{"formula": "amorphous SiO2 with 4.1 × 10¹⁴ F atoms/cm²", "case": "reaction Mo(CO)6 → Mo(CO)5* + CO, at a gas pressure of 10 Pa, in a 1.45 nm² simulation cell", "xc": "transition-state theory on optB88-vdW//r2SCAN+rVV10", "remark": "r2SCAN+rVV10 missed its lab check on sticking probabilities; one patch of a glass that a learned potential made; the saddle may be that of another motion; the slab has a lower form", "Arrhenius activation energy of the reaction from the adsorbed state (250 °C) [eV]": 1.57, "log10 of the rate constant of the reaction from the adsorbed state in s⁻¹ (250 °C)": -0.7, "log10 of the reverse rate constant in s⁻¹ (250 °C)": 11.0, "log10 of the reaction probability per collision (250 °C)": -10.9}